Computed values

Within r2SCAN+rVV10, ZrH2(112) [I4/mmm] on a RuSi(100) [P213] substrate is found to have a closest atomic contact across the interface of 1.77 angstrom and an interfacial dipole of -1.52 eV.
Within r2SCAN+rVV10, TaSi2(0001) [P6422] on a Cu2ZnGeSe4(001) [I-42m] substrate is found to have a closest atomic contact across the interface of 2.29 angstrom and an interfacial dipole of -0.58 eV.
TiW(100) [Fd-3m] [bcc (100)] on a Sr2Ge(100) [Pnma] substrate was studied in r2SCAN+rVV10, where its closest atomic contact across the interface equals 2.61 angstrom and its interfacial dipole equals 2.08 eV.
CdSnP2(100) [I-42d] on a ZnGa2O4(100) [Fd-3m] substrate was studied in r2SCAN+rVV10, where its closest atomic contact across the interface equals 2.10 angstrom.
Pnma Ir2Si(001) on I-42d AgGaS2(110) was studied in r2SCAN+rVV10, where its closest atomic contact across the interface equals 2.15 angstrom and its interfacial dipole equals 0.02 eV.
Within r2SCAN+rVV10, Fd-3m LaMg2(111) on P-6m2 InSe(0001) is found to have a closest atomic contact across the interface of 2.58 angstrom and an interfacial dipole of -2.00 eV.
CuAl2(110) [I4/mcm] on a SiO2(01-11) [P3221] substrate was studied in r2SCAN+rVV10, where its closest atomic contact across the interface equals 1.88 angstrom and its interfacial dipole equals 0.16 eV.
InGaN2(100) [Pmc21] [wurtzite (11-20)] on a MgAl2O4(100) [Fd-3m] substrate was studied in r2SCAN+rVV10, where its closest atomic contact across the interface equals 1.88 angstrom.
YZn(100) [Pm-3m] on a CdTe(110) [F-43m] substrate was studied in r2SCAN+rVV10, where its closest atomic contact across the interface equals 2.98 angstrom and its interfacial dipole equals -1.15 eV.
Within r2SCAN+rVV10, Nb(110) [Im-3m] on a Sc2S3(001) [Fddd] substrate is found to have a closest atomic contact across the interface of 2.52 angstrom and an interfacial dipole of 0.38 eV.
Ta2AlC(0001) [P63/mmc] on a SrHBr(001) [P4/nmm] substrate was studied in r2SCAN+rVV10, where its closest atomic contact across the interface equals 2.76 angstrom and its interfacial dipole equals 1.63 eV.
TiW(100) [Fd-3m] [bcc (100)] on a Ca2Sn(100) [Pnma] substrate was studied in r2SCAN+rVV10, where its closest atomic contact across the interface equals 2.72 angstrom and its interfacial dipole equals 1.92 eV.